Computed values

Ag5PS4Cl2 (Amm2), +2% uniaxial strain along [001] | r²SCAN | mean electron mass: 0.26 m_e
Hf2SeSCl4 (No. 123) | rev-vdW-DF2 | mean electron mass: 0.55 m_e
Ba4Y2ScSbSe10 (No. 8) | r²SCAN | mean electron mass: 0.50 m_e
SrMgHfPbO6 (No. 25), in the unit cell of SrMgHfTiO6 | GGA-PBEsol | mean electron mass: 0.47 m_e
YGaAl4N6 (No. 8), ε_biax = +3% in the (100) plane | GGA-PBE | mean electron mass: 0.26 m_e
BaAl2TiO6 (No. 155) | GGA-PBEsol | mean electron mass: 1.03 m_e
ordered CuI0.25Cl0.75 (No. 215) | LDA | mean electron mass: 0.18 m_e
GeSi2N4 (No. 6), uniaxial strain ∥ [100]: +1.5% | GFN1-xTB (tight binding) (remark: doubtful) | mean electron mass: 1.23 m_e